1. amorphous InGaZnO4 generated with a cooling rate of 270 K/ps, O atom (neighbours Ga at 1.86 Å (which has 4 O), Zn at 1.95 Å (4 O), In at 2.09 Å (4 O)), quenched structure 2, no defects, broadening of 1 eV, energy axis shifted so the ZnO peak matches experiment: LAK with a full core hole on r2SCAN geometries (remark: such values missed their lab check; a learned potential made the glass) onset of the O K-edge absorption (where the cross-section reaches 0.25 Mb) 532.24 eV, centroid of the O K-edge absorption (over 528 to 548 eV) 538.37 eV, peak energy of the O K-edge absorption (the only peak) 534.7 eV